| crystal | space group | system | functional | remark | result |
|---|---|---|---|---|---|
| Mo2CoPt2CuAl2 | P-4m2 | - | DFT (r2SCAN) | doubtful: a missing or small moment may come from starting with too little spin, or none | cell volume per atom 14.2 A^3/atom |
| potassium hexafluoropalladate(IV) (K2PdF6) | Fm-3m, no. 225 | - | hybrid DFT (HSE06) | - | mass density 3.390 g cm⁻³; ⟨dNN⟩ 2.139 angstrom; lattice parameter a 8.364 angstrom; ⟨d⟩ from the K site to its 12 NNs 2.963 angstrom |
| HfZrCuAuSn4 | Pmm2, no. 25 | - | MACE-MPA-0 (machine-learned potential) | - | lowest q = 0 optical phonon frequency ν_opt (minus sign if imaginary) 41.72 1/cm |
| CrWN2 | R3m | spins parallel | r²SCAN-L | - | near-Fermi-level density of states (DOS, window half-width ≈ 0.4 eV) 0.420 states/eV per atom; spin polarization ratio near the Fermi energy -25.32 %; maximum local spin moment 2.278 Bohr magnetons |
| In3AlP2Sb2 | Cm | - | PET-MAD-S 1.6+D3(BJ) (machine-learned potential) | - | Debye temperature from elastic constants 255.3 K |
| MgV2O5 | Cmcm, no. 63 | - | TASK | - | maximum local spin moment 1.137 Bohr magnetons |
| CsRbNaAs | P63mc, no. 186 | - | DFT (PBEsol) | doubtful: the gap is so narrow that the bands may be inverted | hole effective mass (harmonic mean over directions) 2.820 m0 |
| ScMnSi | Pnma | - | PET-OMat-S (machine-learned potential) | - | lowest q = 0 optical phonon frequency ν_opt (minus sign if imaginary) 140.2 1/cm |